First-principles data

1. ZrPtSiGe (space group Pmn21): r2SCAN meta-GGA (remark: doubtful: it includes the strain energy of another functional's geometry) alloy formation enthalpy from the Pmn21 parent compounds ZrPtSi2 and ZrPtGe2 17.12 meV atom⁻¹